Simulation summary

Compound; Space group; Case; Theory; Remark; Result
tetragonal OsLaSi3; #107; -; DFT-HSE06; without LO-TO splitting; highest zone-center phonon frequency 405 cm-1
CaPtAsN; P4/nmm; -; DFT-HSE06; -; volume 16.9 Å³/atom
trigonal Ge2SnS2Te; #156; -; DFT-HSE06; -; calculated band gap 0.56 eV
orthorhombic ordered CsPbICl1.5Br0.5; #38; +3.6% shear strain between [100] and [001]; r2SCAN+rVV10; -; calculated smallest direct gap 2.088 eV
MgTiZnGa; Pmmm; -; r2SCAN+SOC; -; volume 16.0 Å³/atom
trigonal GaZn2Y3; #164; -; DFT-r2SCAN; -; resistivity times mean free path, ρλ (along c) 16.91 10⁻¹⁶ Ω m²
tetragonal GaZnRh4Sc2; #123; -; DFT-HSE06; -; density of states within about 0.2 eV of the Fermi level 0.250 states/eV per atom
tetragonal ZrSi2C3; #119; -; DFT-PBEsol; without LO-TO splitting; highest zone-center phonon frequency 800 cm-1
cubic AlZnIrTi; #216; -3% uniaxial strain along [111]; DFT-HSE06; -; calculated smallest direct gap 1.434 eV
rhombohedral SnAu2Sb; #166; -; DFT (LDA); -; formation energy -0.11 eV/atom
monoclinic Ag2Au3; #12; -2.4% biaxial strain in the (001) plane; DFT-r2SCAN; -; "density of states within about 0.2 eV of the Fermi level 0.267 states/eV per atom; mean in-plane stress, positive in tension -2.630 GPa"
trigonal Cd2PbSTe2; #156; -; DFT-PBEsol; doubtful; static dielectric constant 13.6
monoclinic SnCdAg2STe3; #8; -3% uniaxial strain along [010]; DFT-PBEsol; -; lowest optical phonon at the zone centre (negative if imaginary) 27.73 cm⁻¹
monoclinic InTlNa2Br4; #10; +3% uniaxial strain along [100]; LAK; -; calculated smallest direct gap 3.102 eV
tetragonal ZnAu2Pt; #123; -; rMS-RPBEl; -; formation energy -0.26 eV/atom
rhombohedral HfSc2CaO6; #148; -; TM; -; formation energy -3.47 eV/atom
antiperovskite ZnMn3N; -; -; vdW-DF-C09; -; calculated band gap 0.00 eV
tetragonal silver lanthanum molybdate; #82; +3% biaxial strain in the (001) plane, other dimensions held; SevenNet-l3i5 (machine-learned potential); -; "energy relative to the unstrained cell 11.34 meV/atom; mean in-plane stress, positive in tension 3.766 GPa"
RbICl2; R-3m; -; DFT-HSE06; -; volume 35.3 Å³/atom
Y2Fe4Si3Ge; Amm2; -; HISS+SOC; -; calculated band gap 0.00 eV
trigonal Al2VTi5C4; #156; -; SevenNet-l3i5 (machine-learned potential); -; lowest optical phonon at the zone centre (negative if imaginary) 53.88 cm⁻¹
triclinic HgAgNaGeSSe3; #1; -; PET-OMat-S (machine-learned potential); -; elastic Debye temperature 157.3 K
orthorhombic ordered In0.75Al0.25P0.75Sb0.25; #25; +3% biaxial strain in the (100) plane, other dimensions held; DFT-HSE06; -; lowest optical phonon at the zone centre (negative if imaginary) 65.43 cm⁻¹
tetragonal AuTa; #129; -1.2% uniaxial strain along [100]; DFT-HSE06; doubtful; energy relative to the unstrained cell 2.063 meV/atom